{"compound": "CdCo2O3", "space_group": "P3m1, no. 156", "method": "r2SCAN", "remark": "not the ground state", "lowest optical phonon at the zone centre (negative if imaginary) [cm⁻¹]": 41.78}
{"compound": "Sc2O", "space_group": "P-3m1", "method": "r2SCAN", "lowest optical phonon at the zone centre (negative if imaginary) [cm⁻¹]": 186.7}
{"compound": "Sr2RuAlO6", "space_group": "Fm-3m, no. 225", "system": "+1.5% biaxial strain in the (001) plane, other dimensions held", "method": "r2SCAN", "remark": "not the ground state", "lowest optical phonon at the zone centre (negative if imaginary) [cm⁻¹]": -37.32}
{"compound": "Ge3Si5", "space_group": "R3m, no. 160", "method": "r2SCAN", "lowest optical phonon at the zone centre (negative if imaginary) [cm⁻¹]": 64.32}
{"compound": "Ta2MoAlN2", "space_group": "P4/nmm, no. 129", "method": "PBEsol", "lowest optical phonon at the zone centre (negative if imaginary) [cm⁻¹]": 68.32, "resistivity from phonons at 300 K (in the basal plane) [μΩ cm]": 15.20, "resistivity from phonons at 300 K (along c) [μΩ cm]": 320.1, "electron-phonon coupling constant λ": 0.478, "electrons' mean free path at 300 K [nm]": 9.692}
{"compound": "WN", "space_group": "Pnma, no. 62", "method": "r2SCAN", "lowest optical phonon at the zone centre (negative if imaginary) [cm⁻¹]": 117.6}
{"compound": "La3Al2", "space_group": "Immm", "method": "PBEsol", "lowest optical phonon at the zone centre (negative if imaginary) [cm⁻¹]": -39.47}
{"compound": "HfLuB4", "space_group": "Pmmm", "method": "LDA", "lowest optical phonon at the zone centre (negative if imaginary) [cm⁻¹]": 161.2}
{"compound": "BaCaAu2Bi2", "space_group": "P-3m1", "method": "r2SCAN", "lowest optical phonon at the zone centre (negative if imaginary) [cm⁻¹]": 27.11}
{"compound": "In4NP2As", "space_group": "R3m, no. 160", "system": "at 6 GPa", "method": "r2SCAN", "lowest optical phonon at the zone centre (negative if imaginary) [cm⁻¹]": 30.87}
{"compound": "Ni5BiTe2", "space_group": "I4/mmm", "method": "rVV10", "lowest optical phonon at the zone centre (negative if imaginary) [cm⁻¹]": 52.46}
{"compound": "B2NP", "space_group": "P-4m2, no. 115", "system": "at 2 GPa", "method": "optB86b-vdW", "lowest optical phonon at the zone centre (negative if imaginary) [cm⁻¹]": 409.4}